First-principles data

We ran r²SCAN on HSE06 geometries on F on O's site next to Zr on Si's site in α-quartz SiO2 (P3221) (charge 0, spin 1/2, about C1 symmetry, nucleus: O with 2 Si at 1.62 Å, 3.32 Å from the atom with the most spin) (remark: this charge is never the stable one) and found that its quadrupolar coupling constant χ of oxygen-17 is -5.07 MHz and its net unpaired spin inside the atomic Voronoi polyhedron is 0.025 electrons. We ran HSE06 on La on Hf's site next to Ta on Hf's site in monoclinic HfO2 (P21/c) (charge -1, spin 1/2, about C1 symmetry, nucleus: O with 3 Hf at 2.07 to 2.34 Å, 1 Ta at 2.25 Å and 1 O at 2.38 Å, 2.25 Å from the atom with the most spin) (remark: the sign means little, as η is near 1) and found that its quadrupolar coupling constant χ of oxygen-17 is 1.40 MHz and its nuclear quadrupole coupling asymmetry η is 0.92.